Within hybrid DFT (HSE06), F6 Pd1 Pt1 (R3̄) (remark: doubtful: it relaxed to a cell whose proportions differ from the given one's by over 8%; without LO-TO splitting) is found to have a highest zone-center phonon frequency of 921 cm-1. Within DFT (r2SCAN), Al4 Ge1 O8 (C2/m) (+2% uniaxial strain along [100]) (remark: without LO-TO splitting) is found to have a highest zone-center phonon frequency of 910 cm-1. Al3 Mo1 W2 (P2/m) was studied in hybrid DFT (HSE06) (remark: without LO-TO splitting), where its highest zone-center phonon frequency equals 370 cm-1. Within PET-MAD-S 1.6+D3(BJ) (machine-learned potential), Al1 B1 Ga3 P5 (R3m) (-2.25% uniaxial strain along [11-20], other dimensions held) (remark: without LO-TO splitting) is found to have a highest zone-center phonon frequency of 716 cm-1.